r2SCAN+rVV10 run on tungsten disulfide (WS2) (space group P-6m2, #187) finished: cohesive energy with spin-orbit coupling = 5.58 eV/atom [experiment: WS2 (P63/mmc): cohesive energy = 5.71 eV per atom (heats of formation)]
r2SCAN run on HfMg2N4Zr (space group P2/m, #10) finished: cohesive energy with spin-orbit coupling = 5.90 eV/atom
r2SCAN run on LiHf(CO3)(PO4) (space group Pmn21) finished: cohesive energy with spin-orbit coupling = 6.03 eV/atom
r2SCAN run on CuF7HfK (space group Cmcm, #63) finished: cohesive energy with spin-orbit coupling = 4.94 eV/atom
r2SCAN run on LiY2TaO6 (space group R3) finished: cohesive energy with spin-orbit coupling = 6.81 eV/atom
r2SCAN run on AlLi4O6Os (space group C2, #5) finished: cohesive energy with spin-orbit coupling = 5.09 eV/atom
r2SCAN run on H4IrMgNa (space group P21/m, #11) finished: cohesive energy with spin-orbit coupling = 3.08 eV/atom
r2SCAN run on CaO8P2Pt (space group P-3, #147) finished: cohesive energy with spin-orbit coupling = 5.21 eV/atom
r2SCAN run on NaO4PtRh (space group Imma, #74) finished: cohesive energy with spin-orbit coupling = 4.35 eV/atom
r2SCAN run on Rb5OsO6 (space group C2/m) finished: cohesive energy with spin-orbit coupling = 3.86 eV/atom
r2SCAN+rVV10 run on tantalum oxytrifluoride (TaOF3) (space group P42/mnm, #136) finished: cohesive energy with spin-orbit coupling = 6.05 eV/atom
r2SCAN run on Na4O8Pt3 (space group R-3m, #166) finished: cohesive energy with spin-orbit coupling = 4.00 eV/atom
r2SCAN+rVV10 run on Cl6IrKRb2 (space group P-3m1, #164) finished: cohesive energy with spin-orbit coupling = 3.41 eV/atom
r2SCAN run on O12SSi2Ta2 (space group Cc, #9) finished: cohesive energy with spin-orbit coupling = 6.26 eV/atom
r2SCAN run on KO13P4Ta (space group P212121, #19) finished: cohesive energy with spin-orbit coupling = 5.59 eV/atom
r2SCAN run on K3YTa2O8 (space group P-3m1) finished: cohesive energy with spin-orbit coupling = 6.07 eV/atom